{"formula": "Cd7S3SeTe3", "sg": "Cm, #8", "case": "Sb_Te (site 1 of 3), on 1 of 9 sublattice sites", "xc": "r²SCAN", "unit-cell parameter a [Å]": 7.562, "b lattice parameter [Å]": 4.366, "c-axis length [Å]": 25.41, "average nearest-neighbor distance at the 4-coordinate dopant site [Å]": 2.747, "atomic volume change ΔΩ/Ω0 [%]": -0.213}
{"formula": "TeOF2", "sg": "Pca2_1, #29", "xc": "rVV10", "unit-cell parameter a [Å]": 5.722, "b lattice parameter [Å]": 7.762, "c-axis length [Å]": 5.829}
{"formula": "Ni-Au-Sn compound NiAuSn2", "sg": "Pmmn, #59", "xc": "r²SCAN", "unit-cell parameter a [Å]": 3.920, "b lattice parameter [Å]": 4.516, "c-axis length [Å]": 9.028, "density [g/cm³]": 10.25, "average nearest-neighbor distance [Å]": 2.637, "shortest interatomic distance [Å]": 2.592}
{"formula": "La-Sc-Al compound LaScAl2", "sg": "P4/mmm, #123", "case": "Zn_Al, 12.5% Zn substitution", "xc": "r²SCAN", "unit-cell parameter a [Å]": 3.576, "c-axis length [Å]": 7.240, "average nearest-neighbor distance at the 13-coordinate dopant site [Å]": 3.234, "atomic volume change ΔΩ/Ω0 [%]": -0.630}
{"formula": "Hf3C2Si", "sg": "P6_3/mmc, #194", "case": "Mo_Hf (3-fold site), on 1 of 18 sublattice sites", "xc": "r²SCAN", "unit-cell parameter a [Å]": 3.280, "c-axis length [Å]": 18.45, "average nearest-neighbor distance at the 3-coordinate dopant site [Å]": 2.176, "atomic volume change ΔΩ/Ω0 [%]": -1.259}
{"formula": "cubic Hf3N4", "sg": "I-43d, #220", "case": "Mn_Hf, 4.17% Mn substitution", "xc": "PBEsol", "unit-cell parameter a [Å]": 6.645, "average nearest-neighbor distance at the 8-coordinate dopant site [Å]": 2.273, "atomic volume change ΔΩ/Ω0 [%]": -0.293}
{"formula": "chalcopyrite ZnSiAs2", "case": "Co_Si, on 1 of 10 sublattice sites", "xc": "r²SCAN", "unit-cell parameter a [Å]": 5.577, "c-axis length [Å]": 10.99, "average nearest-neighbor distance at the 4-coordinate dopant site [Å]": 2.310, "atomic volume change ΔΩ/Ω0 [%]": -0.435}
{"formula": "HfGe3O8", "sg": "C2/m, #12", "xc": "r²SCAN", "unit-cell parameter a [Å]": 8.966, "b lattice parameter [Å]": 5.973, "c-axis length [Å]": 4.525}
{"formula": "CaLa2O2", "case": "(101) film, about 12 Å thick (on the ordered crystal's own axes)", "xc": "PBEsol", "unit-cell parameter a [Å]": 4.098, "b lattice parameter [Å]": 18.25, "average nearest-neighbor distance [Å]": 2.585, "thickness between the outermost atoms [Å]": 10.28}
{"formula": "Ga4Al3N5P2", "sg": "Cm", "xc": "r²SCAN", "unit-cell parameter a [Å]": 24.47, "b lattice parameter [Å]": 3.342, "c-axis length [Å]": 4.624}
{"formula": "In2TaNbN4", "sg": "P-6m2", "case": "C substituting for N (next to 3 In and 3 Nb), 25% C", "xc": "r²SCAN", "unit-cell parameter a [Å]": 3.136, "c-axis length [Å]": 11.10, "average nearest-neighbor distance at the 6-coordinate dopant site [Å]": 2.251, "atomic volume change ΔΩ/Ω0 [%]": 2.339}
{"formula": "ZrF", "sg": "P42/mmc", "xc": "r²SCAN", "unit-cell parameter a [Å]": 3.762, "c-axis length [Å]": 4.585, "density [g/cm³]": 5.643, "average nearest-neighbor distance [Å]": 2.203, "mean separation ⟨d⟩ between fluorine and its 4 closest neighbors [Å]": 2.203}